First-principles data

Be2GeSiP4 (I-4, #82) was studied in the Bethe-Salpeter equation for an X-ray absorption spectrum (on r2SCAN's bands) (remark: at one of Be's 2 sites), where its σ_abs at the first Be K-edge XAS peak (BSE) equals 4.90 Mb.
Be2Ge2SbP3 (C2, #5) was studied in the Bethe-Salpeter equation for an X-ray absorption spectrum (on r2SCAN's bands), where its σ_abs at the first Be K-edge XAS peak (BSE) equals 4.70 Mb.
K4BeP2 (R-3m, #166) was studied in the Bethe-Salpeter equation for an X-ray absorption spectrum (on r2SCAN's bands), where its σ_abs at the first Be K-edge XAS peak (BSE) equals 9.90 Mb.
SrBeF4 (strontium fluoroberyllate) (P21/c, #14) was studied in the Bethe-Salpeter equation for an X-ray absorption spectrum (on r2SCAN's bands), where its σ_abs at the first Be K-edge XAS peak (BSE) equals 10.1 Mb.